DFT results

compound  system  theory  remark  segregation energy per Dy atom from the film center, negative if favored [eV per Dy]
a free-standing (001) film of 6 cation layers cut from monoclinic (P21/c) Hf0.5Zr0.5O2  Hf and Zr in alternate planes, 2×1 cell, bare, doped with 2 Dy for Hf and 1 O vacancy per 53 Å² cell, dopants in the outermost cation layer at the face with the lower vacuum level before doping  one-shot HSE06 on r2SCAN+rVV10 orbitals and geometries  the same calculation in r2SCAN+rVV10 missed its lab check  -0.709